Calculated properties

r2SCAN+DMFT at 600 K with a fixed double counting, paramagnetic, with an assumed rate for phonons predicts that ScNiSi (Pnma) (remark: with mostly assumed scattering) has a dc resistivity ρ at T = 600 K (DMFT) of 58 micro-ohm cm and a DMFT Seebeck coefficient at 600 K of -0.7 μV/K. r2SCAN+DMFT at 600 K with a fixed double counting, paramagnetic, with an assumed rate for phonons predicts that Fe₄RhSn (P4/mmm) has a dc resistivity ρ at T = 600 K (DMFT) of 128 micro-ohm cm. r2SCAN+DMFT at 600 K with a fixed double counting, paramagnetic, with an assumed rate for phonons gives Mn₂Fe₇ (P-3m1) a dc resistivity ρ at T = 600 K (DMFT) of 85 micro-ohm cm and a S(600 K) from paramagnetic DMFT of -1 μV/K. r2SCAN+DMFT at 600 K with a fixed double counting, paramagnetic, with an assumed rate for phonons predicts that Mn₅Ga (Cmmm) has a dc resistivity ρ at T = 600 K (DMFT) of 164 micro-ohm cm and a DMFT Seebeck coefficient at 600 K of 1.5 μV/K. r2SCAN+DMFT at 600 K with a fixed double counting, paramagnetic, with an assumed rate for phonons gives Heusler Pd2MnAl (Fm-3m) a dc resistivity ρ at T = 600 K (DMFT) of 62 micro-ohm cm and a DMFT Seebeck coefficient at 600 K of 28.1 μV/K. r2SCAN+DMFT at 600 K with a fixed double counting, paramagnetic, with an assumed rate for phonons predicts that Fe₇C₃ (P6₃mc) has a dc resistivity ρ at T = 600 K (DMFT) of 89 micro-ohm cm. r2SCAN+DMFT at 600 K with a fixed double counting, paramagnetic, with an assumed rate for phonons gives Fe3Co4Ga (P4/mmm) a dc resistivity ρ at T = 600 K (DMFT) of 136 micro-ohm cm and a S(600 K) from paramagnetic DMFT of -8 μV/K. r2SCAN+DMFT at 600 K with a fixed double counting, paramagnetic, with an assumed rate for phonons gives ScFe₆Ge₆ (P6/mmm) a dc resistivity ρ at T = 600 K (DMFT) of 111 micro-ohm cm.